formula & space group & functional & remark & total magnetic moment per atom [μB per atom] & observed \\
\hline
KFe7O11 & R-3m & r2SCAN+U & - & 0.53 & - \\
FeCrO3 & C2/m & r2SCAN+U & - & 0.00 & - \\
Ba2LuNbO6 & R-3 & HSE06 & - & 0.00 & - \\
trimanganese carbide & I-42m & r²SCAN & - & 0.00 & - \\
NiGeI & P4/nmm & r2SCAN+rVV10 & - & 0.00 & - \\
rock-salt yttrium phosphide & Fm-3m & r²SCAN & - & 0.00 & - \\
palladium trifluoride & P42nm & r²SCAN & - & 0.00 & PdF3 (LiSbF6 type, R-3): saturation moment per atom 0.225 μB (4.2 K, magnetization vs 1/H) \\
Cs5(N3)Se2 & I4/mcm & r²SCAN & - & 0.00 & - \\
Sr2TiSnO6 & P21/c & r²SCAN & - & 0.00 & - \\
V5O11 & C2/m & r²SCAN & the magnetic order is undecided & 0.19 & - \\
Th2Pt5In4 & R3m & r²SCAN & - & 0.00 & - \\
ZrCo6Ga6 & Immm & r²SCAN & - & 0.00 & - \\